Calculated properties

We ran r2SCAN+rVV10 with HSE06 band edges on orthorhombic Si2N2O(100) on orthorhombic PbO(100) and found that its VBO (Si2N2O − PbO) is -2.01 eV and its CBO (Si2N2O − PbO) is 1.74 eV. When cubic KF(100) on trigonal SrSb2O6(10-12) is calculated with r2SCAN+rVV10 with HSE06 band edges, the VBO (KF − SrSb2O6) is -1.37 eV and the CBO (KF − SrSb2O6) is 2.18 eV. When trigonal Ho2O2Se(0001) on hexagonal MoS2(0001) is calculated with r2SCAN+rVV10 with HSE06 band edges (remark: 4f levels left out), the VBO (Ho2O2Se − MoS2) is 0.732 eV and the CBO (Ho2O2Se − MoS2) is 2.25 eV. When cubic Xe(111) on rhombohedral Al2O3(0001) is calculated with r2SCAN+rVV10 with HSE06 band edges, the VBO (Xe − Al2O3) is -0.774 eV and the CBO (Xe − Al2O3) is -2.00 eV. When cubic AgI(110) on tetragonal CuGaSe2(110) is calculated with r2SCAN+rVV10 with HSE06 band edges, the VBO (AgI − CuGaSe2) is -0.439 eV and the CBO (AgI − CuGaSe2) is 0.473 eV. We ran r2SCAN+rVV10 with HSE06 band edges on orthorhombic ScAlN2(010) [wurtzite (10-10)] on hexagonal WSe2(0001), lattice match 2 and found that its VBO (ScAlN2 − WSe2) is 0.0920 eV and its CBO (ScAlN2 − WSe2) is 2.89 eV. We ran r2SCAN+rVV10 with HSE06 band edges on cubic AlP(100) on tetragonal BaO2(001) and found that its VBO (AlP − BaO2) is 0.467 eV and its CBO (AlP − BaO2) is -1.12 eV. When Fm-3m Li2S(110) on F-43m GaP(110) is calculated with r2SCAN+rVV10 with HSE06 band edges, the VBO (Li2S − GaP) is -1.71 eV and the CBO (Li2S − GaP) is 0.407 eV.